Calculations on a sheet of BiBr3 [P21/c] (2 layers) with PBE0@PBE yield an ionization energy of 8.0 eV.
Calculations on a nanosheet of Sb2SeTe2 [P21/m] (layer count 2) with HSE06+D3 yield an ionization energy of 5.1 eV.
Calculations on the (11-20) surface of Rb2YScS4 [P-3m1] (7.8 Å film) with PBEsol yield an ionization energy of 4.5 eV.
Calculations on the (10-10) facet of ScAl5N6 (scandium aluminum nitride) [P31m] (14.3 Å thin film) with HSE06 yield an ionization energy of 6.7 eV.
Calculations on the (11-20) facet of ordered Cd0.5Hg0.5S [P3m1] (10.4 Å thin film) with LDA yield an ionization energy of 5.8 eV.
With HSEsol, we obtain for the (110) facet of NaAlF4 (sodium aluminum fluoride) [Cmcm] (10.6 Å thin film) an ionization energy of 9.7 eV.
Calculations on the (001) facet of CoGeO3 [C2/c] (9.9 Å thin film) with r²SCAN yield an ionization energy of 5.8 eV.
With PBEsol, we obtain for the (11-20) facet of AuGaS2 (gold gallium sulfide) [R-3m] (5.4 Å thin film) (remark: doubtful: the cell's symmetry or starting geometry may have kept it from a lower structure) an ionization energy of 5.8 eV.
Calculations on a nanosheet of HgHI [P1] (number of layers: 1) with r2SCAN+D3(BJ) yield an ionization energy of 6.4 eV.
Calculations on the (100) facet of BaAs3 (barium arsenide) [P21/c] (12.9 Å thin film) with r²SCAN yield an ionization energy of 3.7 eV.
With rev-vdW-DF2, we obtain for a sheet of Pb2ZnO2Cl2 [C2/m] (2 layers) an ionization energy of 5.8 eV.
With LDA, we obtain for the (100) facet of ordered LaP0.2As0.8 [Immm] (4.3 Å thin film) an ionization energy of 3.6 eV.
With AM05, we obtain for the (010) facet of RbC (rubidium carbide) [Pnma] (9.4 Å thin film) an ionization energy of 2.4 eV.
Calculations on the (010) facet of Cu2GeS2Se [Imm2] (11.2 Å thin film) with HISS yield an ionization energy of 5.6 eV.
Calculations on the (100) facet of Rb5H3Cl2 [C2/m] (12.5 Å thin film) with r²SCAN yield an ionization energy of 3.6 eV.
Calculations on the (111) facet of vacancy-ordered double perovskite ZrCs2Cl6 (12.0 Å thin film) with PBEsol yield an ionization energy of 6.9 eV.
With HSEsol, we obtain for the (100) surface of Cd2STe [Pmn21] (13.1 Å film) an ionization energy of 6.1 eV.
Calculations on the (11-20) surface of HgGa4P4Se [R3m] (5.8 Å film) with HSE06 yield an ionization energy of 5.9 eV.
Calculations on a nanosheet of ordered In0.875Ga0.125Se0.625S0.375 [Pm] (layer count 2) with BEEF-vdW (remark: doubtful) yield an ionization energy of 5.9 eV.
Calculations on a film, in (001) orientation, of TlCO2H (ca. 9 Å thick, outermost oxygen exchanged for selenium) with optB88-vdW yield an ionization energy of 5.5 eV.
Calculations on a nanosheet of Pt2ZrSe5Te [Cm] (layer count 2) with rVV10 (remark: doubtful) yield an ionization energy of 5.2 eV.
Calculations on a nanosheet of Ti2Pt3Se10 (titanium platinum selenide) [C2/m] (layer count 2) with r2SCAN+D3(BJ) yield an ionization energy of 5.3 eV.
Calculations on the (100) facet of ordered Sn0.25Si0.75 [Pmmn] (8.1-Å-thick slab passivated with hydrogen) with r²SCAN yield an ionization energy of 4.9 eV.
With HSE06+D3, we obtain for a sheet of ZrSnSe4 [P21/m] (2 layers) an ionization energy of 6.4 eV.